- elemental silicon, interstitial O atom neighboring a substitutional Sb dopant (Oᵢ–Sb_{Si}), charge +1, C1 but nearly Cs symmetry, local vibrational mode: the highest of 2, an asymmetric Si-O-Si stretch: r2SCAN KE(defect O)/KE(mode) 0.80, fraction of the mode's kinetic energy on a Si atom 1.60 Å from the defect's O atom 0.11, fraction of the mode's kinetic energy on a Si atom 1.62 Å from the defect's O atom 0.08, angular deviation from ⟨111⟩ of the motion of the oxygen atom in the defect 3 deg
- single Pt atom on free-standing graphene with an N-doped divacancy (4 rim C atoms replaced by N): rev-vdW-DF2 on r2SCAN+rVV10 geometries (remark: the same calculation in r2SCAN+rVV10 missed its lab check) binding energy at the most stable site, relative to the free atom (positive = bound) 7.93 eV, lowest-energy-site energy with respect to an adatom on the pristine monolayer -6.08 eV
- Al3Sc [Pm-3m], Sc on Al's site: PBEsol + defect scattering theory (remark: not checked against measurements) specific residual resistivity (dilute limit) 16.2 μΩ cm per at.%
- amorphous In-Zn-O with In:Zn = 2:1, In atom (bonded to 6 O; 3.94 Å from the defect) at an O vacancy (charge +2; the missing O was bonded to 4 In; nearest metals In at 2.0 Å, In at 2.1 Å, In at 2.3 Å, In at 2.6 Å and In at 3.4 Å): r2SCAN (remark: such values missed their lab check, which had only other elements; a learned potential made the glass) indium-115 quadrupolar coupling C_Q 79 MHz, EFG asymmetry parameter η 0.75
- Si–O bond-breaking step in the wet etching of SiO₂ (modeled by the Si(OSiH₃)F₂-OSiH₃ cluster) by aqueous HF with acetic acid, 3 further explicit waters, etchant at 1 mol/L, its parts already together, associative path: ωB97M-V/C-PCM//B3LYP-D4 (remark: this method missed its lab check; in ωB97M-V/SMD it lies below a neighboring minimum, so is no barrier from that side) Gibbs free energy ΔG at 25 °C of the second transition state, in which the Si–O bond breaks and H is transferred, referenced to infinitely separated reactants 42.2 kJ/mol
- 4H-SiC [P63mc], Mo on Si's site, on the 2a site with 4 C neighbours at a mean 1.88 Å: DD-RSH-CAM d_min(Mo–C), q = +2 1.93 Å, off-center distance of the Mo dopant, charge state +2 0.05 Å, d_min(Mo–C), q = +1 1.97 Å, off-center distance of the Mo dopant, charge state +1 0.06 Å, d_min(Mo–C), q = 0 2.02 Å, off-center distance of the Mo dopant, charge state 0 0.08 Å
- monoclinic hafnium dioxide, W substitutional on Hf (W_{Hf}), charge -2, spin 1, about C1 symmetry, nucleus: Hf with 7 O at 2.04 to 2.25 Å, 3.45 Å from the atom with the most spin: r2SCAN on HSE06 geometries (remark: hardly checked against measurements for such a metal; this charge is never the stable one; the isotropic part lacks core polarization) isotropic hyperfine coupling constant of ¹⁷⁷Hf 12.7 MHz, dipolar ¹⁷⁷Hf hyperfine coupling constant T (A∥ = a_iso + 2T) 0.24 MHz
- interstitial hydrogen in low-density amorphous InGaZnO₄ (5.24 g/cm³), mean over samples: r2SCAN (remark: a learned potential made the glass; not checked against measurements; the RPA puts such levels lower in energy; some of its traps are shallow in r2SCAN, and may ionise in a larger cell) Ec − E(+1/-1), lowest-energy site for each charge state -0.51 eV
- unsupported (1̄11) nanosheet comprising 5 cationic layers of m-ZrO₂ (P21/c), bare: LDA on r2SCAN+rVV10 geometries (remark: not checked against measurements) specific surface energy (mean of both faces) 1.29 J/m², ΔE_tot w.r.t. the bulk P21/c phase 358.3 meV per cation, absolute value of the vacuum-level discontinuity across the film 0.00 eV
- gas-phase dissociation MoCl4(OtBu)⁺ (rearranged) → MoCl3(OtBu) + Cl⁺: ωB97M-V//ωB97X-D3(BJ) (remark: not checked against measurements) 0 K dissociation energy 7.05 eV
- cuprite (dicopper oxide), O-site vacancy neighboring a Cl substitutional on O (V_{O}–Cl_{O}), charge +1, atom: Cu with 1 Cl at 2.28 Å and 3 Cu at 2.38 to 2.39 Å, 1.2 Å from the defect: r2SCAN ΔSCF (remark: such values missed their lab check, which had only other elements) Cu 2p core-level shift relative to the perfect crystal 0.85 eV, initial-state term of ΔEB(Cu 2p) (defective minus perfect crystal) 0.54 eV, final-state term of the Cu 2p CLS (referenced to the defect-free bulk) 0.31 eV
- bare W(110), reaction HfCl4 → HfCl3* + Cl* at a full inhibitor layer of ethanethiol (bound by EtSH → C2H5S* + ½ H2; 6.1 per nm²), less one molecule per cell,, 1.48 nm² cell: r2SCAN+rVV10 (remark: not checked against measurements) ΔEr for forming the adsorbed products from the non-interacting reactants -1.64 eV
- single K atom on freestanding 1T-PtSe₂ monolayer with one Se vacancy in the top Se layer, where it lands from below: r2SCAN+rVV10 net Bader charge of K 0.88 e, atomic moment of potassium by Hirshfeld analysis 0.01 Bohr magnetons, total magnetic moment 1 Bohr magnetons, minimum K–Se distance 3.19 Å
- β-Ga2O3 (C2/m) with Hf on 4.17% of the Ga sites (1.6×10²¹ cm⁻³), periodic array of neutral dopants, site beside 6 O, at the undoped r2SCAN lattice, site symmetry m, no spin-orbit coupling: r2SCAN (remark: not checked against measurements) doping-induced valence band edge shift (aligned at the host cores) -0.066 eV, spectral weight retained by the valence band edge 94 %, atom-projected weight of Hf at the valence band edge EV 0.0 %, conduction-band shift ΔEc relative to the undoped crystal, aligned at the host cores 0.044 eV, retained spectral weight at the conduction band minimum (CBM) 97 %, proportion of the CBM wavefunction residing on Hf 1.1 %
- [Sn(HO₂)(OH)₅]2− in water, octahedral, singlet, ligand bound by 1 O, protonated at O; ligand, in any protonation state: peroxide: B3LYP-D4/C-PCM with no outer waters maximum harmonic frequency ω_max 3809 cm⁻¹
- rutile TiO2, (111) film strained 50% of the way to the lattice of RhO2, space group C2/m, the ideal rutile cell's axes a ≤ b, single domain at 0 K and fixed strain: r2SCAN+rVV10 with PBEsol's Born charges and ε∞ (remark: this method missed its lab check; its symmetry isn't settled; undoped rutile TiO2 comes out much too soft) ⟨εs⟩ 252, zero-frequency dielectric constant for E ⊥ film plane 303, static dielectric tensor component εaa 195, static dielectric constant along b 195, total (ionic + electronic) dielectric constant in the c direction 366